Simulation summary

With DFT-HSE06, we obtain for the TiMo2NbC4 (010) surface [C2/m] (slab thickness = 7.7 Å) a mean density of states in a window of roughly ±0.2 eV centred on E_F of 0.362 states/eV per atom.

With DFT-PBEsol, we obtain for Fe2CoNi4 [R3m] a mean density of states in a window of roughly ±0.2 eV centred on E_F of 1.211 states/eV per atom, an electron spin polarization in an energy window around E_F of -61.06 % and a maximum spin magnetic moment on a single atom of 2.396 μB.

With DFT-r2SCAN, we obtain for the Pt8In (100) surface [I4/mmm] (slab thickness = 16.8 Å) a mean density of states in a window of roughly ±0.2 eV centred on E_F of 1.038 states/eV per atom.

Calculations on the Ta3V2C5 (110) surface [I4/mmm] (slab thickness = 6.5 Å) with DFT-r2SCAN yield a mean density of states in a window of roughly ±0.2 eV centred on E_F of 0.572 states/eV per atom.

Calculations on the PtSbSe (11-20) surface [P3m1] (slab thickness = 11.7 Å) with DFT-HSE06 yield a mean density of states in a window of roughly ±0.2 eV centred on E_F of 0.177 states/eV per atom.

With HISS, we obtain for the PtNi3Al4 (100) surface [I4/mmm] (slab thickness = 4.1 Å) a mean density of states in a window of roughly ±0.2 eV centred on E_F of 0.404 states/eV per atom.

Calculations on the YSc2Al6 (10-10) surface [P6/mmm] (slab thickness = 20.1 Å) with DFT-HSE06 yield a mean density of states in a window of roughly ±0.2 eV centred on E_F of 0.359 states/eV per atom.

Calculations on a (010) film of Sc4FeGa (about 12 Å thick (on the ordered crystal's own axes), with Mg for the outermost Sc) with MS-PBEl yield a mean density of states in a window of roughly ±0.2 eV centred on E_F of 0.998 states/eV per atom.

With DFT-PBEsol, we obtain for the CaPtGe (100) surface [Imm2] (slab thickness = 6.5 Å) a mean density of states in a window of roughly ±0.2 eV centred on E_F of 0.482 states/eV per atom.

With rev-vdW-DF2, we obtain for SrPtGa3 [Cmcm] a mean density of states in a window of roughly ±0.2 eV centred on E_F of 0.311 states/eV per atom.

Calculations on CaZnGe [P63/mmc] with DFT-HSE06 yield a mean density of states in a window of roughly ±0.2 eV centred on E_F of 0.123 states/eV per atom.

Calculations on a (001) film of Mg4In5Ga (about 14 Å thick (on the ordered crystal's own axes), with Pb for the outermost In) with DFT (LDA) yield a mean density of states in a window of roughly ±0.2 eV centred on E_F of 0.441 states/eV per atom.

Calculations on the TiMnFeCo (110) surface [F-43m] (slab thickness = 8.1 Å) with DFT-PBEsol (remark: doubtful) yield a mean density of states in a window of roughly ±0.2 eV centred on E_F of 1.043 states/eV per atom, an electron spin polarization in an energy window around E_F of 29.21 % and a maximum spin magnetic moment on a single atom of 3.033 μB.

With vdW-DF2, we obtain for Mg2PdSn2 [I41/amd] a mean density of states in a window of roughly ±0.2 eV centred on E_F of 0.254 states/eV per atom.

With rev-vdW-DF2, we obtain for a (10-10) film of Ti4Nb3Pt2 (thickness ≈ 8 Å, indices referred to the ordered cell) a mean density of states in a window of roughly ±0.2 eV centred on E_F of 0.923 states/eV per atom.

Calculations on the V8N (100) surface [P42/mnm] (slab thickness = 17.2 Å) with DFT-r2SCAN yield a mean density of states in a window of roughly ±0.2 eV centred on E_F of 1.006 states/eV per atom.

Calculations on the (100) surface of LuFe4Ge2 [P42/mnm] (10.5 Å film) with WC yield a mean density of states in a window of roughly ±0.2 eV centred on E_F of 0.758 states/eV per atom, an electron spin polarization in an energy window around E_F of -6.28 % and a maximum spin magnetic moment on a single atom of 2.276 μB.

Calculations on the Ta6V7 (10-11) surface [R-3m] (slab thickness = 4.3 Å) with DFT-r2SCAN yield a mean density of states in a window of roughly ±0.2 eV centred on E_F of 1.469 states/eV per atom.

With DFT-r2SCAN, we obtain for HfNiGe [P63mc] a mean density of states in a window of roughly ±0.2 eV centred on E_F of 0.226 states/eV per atom.

Calculations on BiSb2Te4 [R-3m] with rVV10 (remark: doubtful) yield a mean density of states in a window of roughly ±0.2 eV centred on E_F of 0.539 states/eV per atom.

Calculations on Y3PS2 [P-3m1] with MS-PBEl yield a mean density of states in a window of roughly ±0.2 eV centred on E_F of 0.356 states/eV per atom.

With DFT-PBEsol, we obtain for the VMn2Al5 (100) surface [I4/mmm] (slab thickness = 7.6 Å) a mean density of states in a window of roughly ±0.2 eV centred on E_F of 0.577 states/eV per atom, an electron spin polarization in an energy window around E_F of -16.67 % and a maximum spin magnetic moment on a single atom of 2.962 μB.

With DFT (LDA), we obtain for Sr3InAlSi2 [Imm2] a mean density of states in a window of roughly ±0.2 eV centred on E_F of 0.301 states/eV per atom.

With DFT-r2SCAN, we obtain for the SrAu2Al2 (100) surface [I4/mmm] (slab thickness = 4.3 Å) a mean density of states in a window of roughly ±0.2 eV centred on E_F of 0.817 states/eV per atom.